First-principles data

HSE06 hybrid DFT run on AuPd2Zn (P4/mmm) (remark: doubtful: it relaxed to a cell whose proportions differ from the given one's by over 8%) finished: lowest optical-branch frequency at the BZ center (negative for an imaginary mode) = 61.04 cm-1
r2SCAN meta-GGA run on LaYO3 (#74) finished: lowest optical-branch frequency at the BZ center (negative for an imaginary mode) = -59.45 cm-1, average high-frequency dielectric constant = 4.250, polarization-averaged long-wavelength refractive index = 2.062
DFT-LDA run on Rb2TlI3 (#71), -0.75% biaxial strain parallel to (001) finished: lowest optical-branch frequency at the BZ center (negative for an imaginary mode) = 24.10 cm-1
vdW-DF3-opt2 run on Ga4PAsSb2 (#25), uniaxial strain ∥ [010]: -0.75% finished: lowest optical-branch frequency at the BZ center (negative for an imaginary mode) = 52.95 cm-1